First-principles data

Q: What does DFT-r2SCAN give for Cu2BeO2 (copper beryllium oxide) (space group #139)?
A: The electron Fröhlich coupling constant α is 0.44, the Fröhlich polaron binding energy for electrons is 41.4 meV, the electron large-polaron effective mass is 0.767 m_e, the hole Fröhlich coupling constant α is 0.90, the binding energy of the large hole polaron is 86.3 meV and the hole large-polaron effective mass is 3.527 m_e.

Q: What does DFT-r2SCAN give for Rh2O3(II)-type indium(III) oxide?
A: The electron Fröhlich coupling constant α is 0.87, the Fröhlich polaron binding energy for electrons is 56.6 meV, the electron large-polaron effective mass is 0.208 m_e, the average LO phonon energy is 65 meV, the electronic dielectric constant used for the polaron calculation is 4.68 and the static dielectric constant ε0 in the Fröhlich polaron model is 13.5.

Q: What does DFT-r2SCAN give for RbSr2BiO5 (rubidium strontium bismuth oxide) (space group #71)?
A: The electron Fröhlich coupling constant α is 2.55, the Fröhlich polaron binding energy for electrons is 128.4 meV, the electron large-polaron effective mass is 1.003 m_e, the average LO phonon energy is 49 meV, the electronic dielectric constant used for the polaron calculation is 3.75 and the static dielectric constant ε0 in the Fröhlich polaron model is 13.1.

Task: estimate the DFT-r2SCAN result for Li6Zn13O16 (lithium zinc oxide) (space group #218).
Answer: electron Fröhlich coupling constant α 1.16, Fröhlich polaron binding energy for electrons 79.8 meV, electron large-polaron effective mass 0.373 m_e, hole Fröhlich coupling constant α 2.82, binding energy of the large hole polaron 199.0 meV and hole large-polaron effective mass 3.598 m_e